{"compound": "YAG (Y3Al5O12)", "space_group": "Ia-3d, cubic", "system": "Cu substituting for Y", "method": "HSE06", "remark": "this charge state isn't settled", "dNN(Cu–O) at q = -1 [Å]": 1.94, "Cu dopant offset from the lattice site at q = -1 [Å]": 0.78, "dNN(Cu–O) at q = -2 [Å]": 2.26, "Cu dopant offset from the lattice site at q = -2 [Å]": 0.15}